Calculated properties

DFT (r2SCAN) predicts that a Zn atom (bonded to 4 O at 1.91 to 2.09 Å) in amorphous InGaZnO₄ with a low mass density of 4.75 g cm⁻³ (pristine structure from quench run 1) (remark: such values missed their lab check; a learned potential made the glass) has a quadrupole coupling C_Q of ⁶⁷Zn of -25.5 MHz and a field-gradient asymmetry η of 0.38.